When 1-methoxy-2-methyl-2-propanol adsorbed on bare Cu(111) (coverage 1.14 per nm², intact) is calculated with vdW-DF2 (remark: the same calculation in r2SCAN+rVV10 missed its lab check), the adsorption energy (negative if bound) is -0.57 eV.
When the abstraction AlH(CH3)2(g) + NH2(g) → Al(CH3)2(g) + NH3(g) is calculated with CCSD(T)//ωB97X-D3(BJ) (remark: the same calculation in ωB97M-V missed its lab check on activation energies; the saddle lies below the separated products), the activation enthalpy at 298 K (from separated reactants, doublet path) is -93.7 kJ/mol.
When a free-standing (001) slab of monoclinic (P21/c) HfO2 with 6 cation layers (26 Å² surface cell, 4 H2O added to each of the top and bottom faces) is calculated with r2SCAN+rVV10 (remark: not checked against measurements; some molecules are loosely bound and turn easily; sensitive to the arrangement of H; the k-mesh can miss a band edge), the ionisation energy (mean of both faces) is 6.79 eV, the electron affinity (mean of both faces) is 2.13 eV and the theoretical band gap (counting any surface states) is 4.67 eV.
When the reaction [C2F3O2]* + MoO2Cl2 → Cl* + [C2F3O2]MoO2Cl at a full inhibitor layer of CF3COOH (bound by CF3COOH + OH* → C2O2F3* + H2O; 3.4 per nm²) on a-SiO2 slab with 4.1 surface OH per nm² (1.45 nm² periodic slab model) is calculated with rev-vdW-DF2//r2SCAN+rVV10 (remark: not checked against measurements; one patch of a glass that a learned potential made; the slab has a lower form), the transition-state energy (relative to the separated reactants) is 1.46 eV, the activation barrier (from the adsorbed state) is 1.80 eV, the reaction energy (from the separated reactants to the adsorbed products) is 0.16 eV and the reaction energy (from the separated reactants to the separated products) is 0.56 eV.
We ran binary-encounter-Bethe (BEB) theory on Hartree-Fock orbitals with an ωB97M-V threshold on gaseous NbI2 (name: niobium diiodide) (remark: not checked against measurements; Hartree-Fock's electronic state may differ from DFT's) and found that its total electron-impact ionization cross section at 10 eV is 0.256 Å², its total electron-impact ionization cross section at 12 eV is 1.81 Å², its total electron-impact ionization cross section at 15 eV is 5.02 Å², its total electron-impact ionization cross section at 20 eV is 9.00 Å², its total electron-impact ionization cross section at 30 eV is 13.1 Å² and its total electron-impact ionization cross section at 50 eV is 15.3 Å².
We ran harmonic transition-state theory on RPBE//rev-vdW-DF2 on the reaction CH2CH* → CH2C* + H* on Ru(10-11) and found that its log10 of the forward rate constant in s⁻¹ (200 °C) is 12.1, its log10 of the forward rate constant in s⁻¹ (300 °C) is 12.3, its log10 of the forward rate constant in s⁻¹ (400 °C) is 12.5 and its log10 of the backward rate constant in s⁻¹ (300 °C, per site at unit coverages) is 6.7.
We ran r2SCAN+rVV10 on initially bare rutile TiO2(110), after replacing 1.7 O per nm² by 2 F each (1.15 nm² cell) (remark: a rebuilt layer, which a real surface needn't reach; sensitive to the slab's thickness) and found that its mean Bader charge (added F bonded to 1 Ti) is -0.59 e and its mean F-Ti bond length (added F bonded to 1 Ti) is 1.752 Å.
When gaseous MoF3 is calculated with r2SCAN-D4//PBE0-D3(BJ), the energy of the broken-symmetry doublet relative to the quartet is 52.3 kJ/mol.
When an N atom (bonded to 2 C, and to Zr of the surface) of intact adsorbed pyridine on hydroxylated monoclinic ZrO2(-111), with 4.5 bridging OH per nm² (coverage 0.75 per nm²) is calculated with HSE06 ΔSCF on r2SCAN+rVV10 geometries (remark: not checked against measurements), the core-level N 1s binding-energy shift (relative to N bonded to 2 C in gaseous pyridine) is -0.04 eV.
We ran transition-state theory on optB88-vdW//r2SCAN+rVV10 on the reaction MoO2Cl2 → MoOCl2* + O* at a full inhibitor layer of butylphosphonic acid (bound by BuPO3H2 → PC4H10O3* + ½ H2; 5.4 per nm²) on bare W(110) (1.48 nm² cell, gas at 10 Pa) (remark: not checked against measurements; a higher saddle may lie on the way; from a constrained structure, not a true saddle; other bonds change too; the adsorbed precursor is ionized, so this holds only at about one per cell; the inhibitors move aside, over an unknown barrier; the top may be a constrained point on the way into the layer; with estimated vibrations) and found that its Arrhenius activation energy of the reaction from the adsorbed state (400 °C) is 2.15 eV, its log10 of the rate constant of the reaction from the adsorbed state in s⁻¹ (400 °C) is -4.1 and its log10 of the forward rate per site in s⁻¹, ignoring the reverse reaction (400 °C) is -9.0.
We ran RPBE//r2SCAN+rVV10 on the etch reaction ZnCl2(s) + 2 HNMe2(g) → Zn(NMe2)2(g) + 2 HCl(g) of bulk ZnCl2 in Pna21 (remark: only r2SCAN+rVV10 has a lab check's verdict) and found that its overall reaction energy per atom removed is 3.02 eV.
When the reaction Si-H + H2 → Si-H + H2 of one molecule with one Si-H bond in a-SiCN:H (39 at.% H, Si36N22C28H54) (at one 1.49 Å bond picked for a low transition state, with the attacked Si bonded to 1 H, 2 N and 1 C, and the leaving H to 1 Si, at the transition state) is calculated with r2SCAN+rVV10 (remark: the glass is a bond-switching model; other bonds change too), the Bader charge of the attacked Si is 2.78 e, the Bader charge of the leaving H is 0.00 e, the Bader charge of the molecule's attacking H is -0.67 e and the Bader charge of the transferred H is -0.02 e.